| Compound | Symmetry | Method | DOS(EF) [per eV per atom] |
|---|---|---|---|
| Ba2YIn2Bi4 | C2/m | r2SCAN+rVV10 | 0.31 |
| Ca2MgCu3As4 | P-4m2 | r2SCAN | 0.13 |
| Zr4MnBi2 | I4/mcm | r2SCAN | 0.41 |
| Ca2In8Al | P4/mmm | r2SCAN | 0.39 |
| Y5Pt2As | I4/mcm | r2SCAN | 0.70 |
| Hf4Se | I-42d | r2SCAN | 0.28 |
| Na3Pt9B5 | Cmcm | r2SCAN | 0.12 |
| V3GaC | Cmcm | r2SCAN | 0.54 |
| CoSn3Te | P2_1 | r2SCAN+rVV10 | 0.41 |
| MgZr2Cu2 | P4/mbm | r2SCAN | 0.76 |
| Sc2ZrPtO | P4/mmm | r2SCAN | 0.75 |
| ScPd4Zn3 | R-3m | r2SCAN | 0.47 |